Simulation summary

When Cr(i) migration in Ti (space group P63/mmc) is calculated with PBEsol on r²SCAN geometries (remark: the same calculation in r2SCAN missed its lab check; a lower path may be missing), the height of the highest saddle point above the substitutional configuration of the diffusing atom is 1.12 eV.